Calculations on AuIrTi (No. 12) with r2SCAN+rVV10 yield a DOS near E$_{F}$ (about ±0.4 eV) of 0.547 states/eV per atom.
With GFN1-xTB (tight binding), we obtain for SnGe$_{11}$ (No. 8) a DOS near E$_{F}$ (about ±0.4 eV) of 0.071 states/eV per atom.
Calculations on a neutral Ir-on-Hf antisite (14-fold site) in Hf6IrSb2 (P31m) (27-atom cell) with DFT-HSE06 yield a DOS near E$_{F}$ (about ±0.4 eV) of 0.482 states/eV per atom.
With DFT-PBEsol, we obtain for Co replacing Pd (CoPd) in Ni$_{6}$PdW (No. 123) (1 in 4) a DOS near E$_{F}$ (about ±0.4 eV) of 1.047 states/eV per atom, a spin polarization near E$_{F}$ of -16.93 %, a total magnetic moment per cell of 3.688 μB and a largest on-site spin moment of 1.890 μB.
With AM05, we obtain for Zr replacing Ta (ZrTa) (site 1 of 2) in NbTa$_{2}$TiC$_{4}$ (No. 99) (1 in 8) a DOS near E$_{F}$ (about ±0.4 eV) of 0.314 states/eV per atom.
With r2SCAN+SOC, we obtain for a substitutional Ta impurity at the Mo site in Ti2WMoC3 (P1) (1 out of 4) a DOS near E$_{F}$ (about ±0.4 eV) of 0.350 states/eV per atom.
Calculations on Pb substituting for Ag (10-fold site) in CaAg6Ga4 (P-6m2) (1 in 18) with r2SCAN+rVV10 yield a DOS near E$_{F}$ (about ±0.4 eV) of 0.318 states/eV per atom.
Calculations on a neutral interstitial C atom (C$_{\mathrm{i}}$) in AlIr$_{5}$Mg$_{2}$B$_{2}$ (No. 127) (40-atom cell) with DFT-r2SCAN yield a DOS near E$_{F}$ (about ±0.4 eV) of 0.208 states/eV per atom.
Calculations on Sn replacing In (SnIn) (14-fold site) in In$_{4}$La$_{2}$CaSr (No. 166) (1 in 16) with DFT-r2SCAN yield a DOS near E$_{F}$ (about ±0.4 eV) of 0.607 states/eV per atom.
With DFT-r2SCAN, we obtain for Al$_{8}$InSr$_{5}$ (No. 166) a DOS near E$_{F}$ (about ±0.4 eV) of 0.416 states/eV per atom.
With HSE12s, we obtain for a neutral Ni-on-Ir antisite in YScIrNi (F-43m) (32-atom cell) a DOS near E$_{F}$ (about ±0.4 eV) of 0.470 states/eV per atom.
Calculations on Fe substituting for Mn in W2MnB2 (P4/mbm) (1 in 6) with HSE12 (remark: not the ground state) yield a DOS near E$_{F}$ (about ±0.4 eV) of 0.242 states/eV per atom, a spin polarization near E$_{F}$ of 29.14 %, a total magnetic moment per cell of 18.77 μB and a largest on-site spin moment of 3.563 μB.